Calculated properties

When the complex formed by a Na-for-Mg substitution and the H interstitial in magnesium oxide (charge -1, spin 1/2, about C3v symmetry, nucleus: Na with 1 H at 1.84 Å and 6 O at 2.18 to 2.30 Å, part of the defect, 1.84 Å from the atom with the most spin) is calculated with HSE06 (remark: this charge is never the stable one; the isotropic part lacks core polarization), the isotropic hyperfine constant A_iso of ²³Na is 2.99 MHz and the anisotropic ²³Na hyperfine constant b (A∥ = a + 2b) is 4.72 MHz.